{"formula": "hydroxylated α-Al2O3(0001), with 15.3 bridging OH per nm²", "case": "intact adsorbed InCl3, coverage 0.73 per nm²", "xc": "r2SCAN on r2SCAN+rVV10 geometries", "E_vac(with adsorbate) − E_vac(without adsorbate) [eV]": 1.90}